Simulation summary

Mg₂CaHgO₄ in R3m, rhombohedral | r2SCAN+D3(BJ) | effective mass of electrons 0.43 m_0
Sc₂GeHfO₆ in R3̄, rhombohedral, at 3 GPa | PBE | effective mass of electrons 1.24 m_0
ordered Ge₀.₅Si₀.₅O₂ in C222₁, orthorhombic | PW91 | effective mass of electrons 0.64 m_0
ordered Mg₀.₂₅Zn₀.₇₅O in P3m1, trigonal, -2.4% biaxial strain in the (0001) plane | RPBE (remark: doubtful: the differences between the cells may be largely numerical noise or rounding) | effective mass of electrons 0.25 m_0
ordered W₀.₅Mo₀.₅O₃ in Pmn2₁, orthorhombic | rev-vdW-DF2 | effective mass of electrons 0.77 m_0
NaSc₂AgO₄ in C2/m, monoclinic | PBE | effective mass of electrons 0.48 m_0
YHf2TaO8 in I-4 | r2SCAN | effective mass of electrons 1.91 m_0
ordered SnS₀.₂₅Te₀.₇₅ in Pm, monoclinic | optB88-vdW (remark: doubtful: the gap is so narrow that the bands may be inverted) | effective mass of electrons 0.18 m_0
ordered CdZr₀.₅Ti₀.₅O₂S in I4mm, tetragonal | LDA | effective mass of electrons 0.33 m_0
PbS₂O₅ in P2₁/c, monoclinic, +3% biaxial strain in the (001) plane | PBE (remark: doubtful) | effective mass of electrons 1.61 m_0
B3N2P in P-6m2 | LAK (remark: doubtful: the gap is so narrow that the bands may be inverted) | effective mass of electrons 0.09 m_0
InGaScAlO₆ in R3, rhombohedral, +1% uniaxial strain along [0001], other dimensions held | LDA | effective mass of electrons 0.35 m_0
Rb₂KNbO₈ in I4̄2m, tetragonal | LDA | effective mass of electrons 2.12 m_0
GaAl₂N₃ in P3m1, trigonal | GLLB-SC | effective mass of electrons 0.30 m_0
laffittite (AgHgAsS₃) | PBE | effective mass of electrons 0.57 m_0
InBAl₂N₄ in P3m1, trigonal | r2SCAN | effective mass of electrons 0.31 m_0
PbZnSeTe in P3m1, trigonal, on the lattice of PbCdSeTe | LDA | effective mass of electrons 0.18 m_0
TiSiO₄ in F4̄3m, cubic | LDA | effective mass of electrons 3.25 m_0
ordered W₀.₂₅Mo₀.₇₅Te₂ in Imm2, orthorhombic | rev-vdW-DF2 (remark: doubtful) | effective mass of electrons 0.47 m_0
Ba₃ZrTi₂O₉ in Cmmm, orthorhombic, -1.6% uniaxial strain along [100] | PBE (remark: doubtful: the result may have an error that comes from the set-up or the analysis) | effective mass of electrons 0.63 m_0
BC8 C, +2.4% biaxial strain in the (110) plane, other dimensions held | PBEsol | effective mass of electrons 0.43 m_0 [experimental value: unstrained C (diamond, Fd-3m): electron mass 0.386 m_e (single crystal, conductivity, time-resolved cyclotron resonance)]
Cd4SeTe3 in I-42m | r2SCAN | effective mass of electrons 0.09 m_0
calcite-type ScBO₃ in R3̄c, rhombohedral, +2.4% shear strain between [0001] and [1-100] | SCAN (remark: doubtful) | effective mass of electrons 1.40 m_0
ordered Mo₀.₇₅W₀.₂₅S₂ in Imm2, orthorhombic, +0.5% biaxial strain in the (010) plane | GFN1-xTB (tight binding) (remark: doubtful: it relaxed to a cell whose proportions differ from the given one's by over 8%) | effective mass of electrons 0.81 m_0
ordered Ca₀.₅Sr₀.₅FI in R3̄m, rhombohedral | PBEsol | effective mass of electrons 0.77 m_0
HfZrTi2O8 in Pmm2 | PBE | effective mass of electrons 0.72 m_0
BiIn₂GaO₆ in R3, rhombohedral | PBEsol | effective mass of electrons 1.04 m_0
SrCaPt3O8 in R3m | PBE (remark: doubtful: the k-points may have missed a band edge, or a crossing of bands) | effective mass of electrons 2.12 m_0
Pb₂SnTiO₆ in P4mm, tetragonal | PBE+rVV10L | effective mass of electrons 0.52 m_0
Ba2InTaO6 in P4/mmm | PBE (remark: doubtful) | effective mass of electrons 0.47 m_0
Ag2LiScCl6 in Fm-3m | PBEsol | effective mass of electrons 0.34 m_0
ZnAl₂ZrN₄ in Pm, monoclinic, at 9 GPa | PBEsol (remark: doubtful) | effective mass of electrons 0.37 m_0